First-principles data

CsZn4BiAs2 (space group P4/mmm), +2% uniaxial strain along [001] by PBEsol → DOS near EF (about ±0.2 eV) 0.182 states/eV per atom, energy relative to the unstrained structure 1.295 meV atom⁻¹, applied uniaxial stress (σ > 0 for tension) 0.728 GPa
Ta3Mo (space group Immm) by PBEsol → DOS near EF (about ±0.2 eV) 0.926 states/eV per atom, ⟨vF⟩ 4.933 10⁵ m/s, free-carrier plasma energy averaged over all directions 6.843 eV, direction-averaged ρλ 6.489 10⁻¹⁶ Ω m²
tetragonal intermetallic Nb2WMo (space group #99) by r2SCAN → DOS near EF (about ±0.2 eV) 0.578 states/eV per atom, ⟨vF⟩ 7.494 10⁵ m/s, free-carrier plasma energy averaged over all directions 7.774 eV, intraband plasma energy for polarisation parallel to the basal plane 7.919 eV, ħω_p,c 7.473 eV, direction-averaged ρλ 7.235 10⁻¹⁶ Ω m²
tetragonal intermetallic Ag2Au (space group #139), on the lattice of Pd2Au by PBEsol → DOS near EF (about ±0.2 eV) 0.267 states/eV per atom, ⟨vF⟩ 11.90 10⁵ m/s
rhombohedral tin telluride (Sn2Te3) (space group #166) by r2SCAN → DOS near EF (about ±0.2 eV) 0.479 states/eV per atom
MgSc3N (space group Pm-3m) by WC → DOS near EF (about ±0.2 eV) 1.159 states/eV per atom
L12 FePd3, +1.5% biaxial strain in the (110) plane by r2SCAN → DOS near EF (about ±0.2 eV) 0.574 states/eV per atom, ⟨vF⟩ 3.998 10⁵ m/s, spin polarization near EF -44.98 %, maximum atom-resolved spin moment 3.594 μ_B, energy relative to the unstrained structure 6.340 meV atom⁻¹, average in-plane stress (σxx + σyy)/2 (tensile > 0) 4.607 GPa [lab value: unstrained FePd3 (AuCu3 type, Pm-3m): ordered moment 2.73 μB (for Fe, literature value, atomic order possibly incomplete)]
tetragonal lanthanum nickel aluminum silicide (La2Ni2AlSi) (space group #99) by AM05 → DOS near EF (about ±0.2 eV) 0.638 states/eV per atom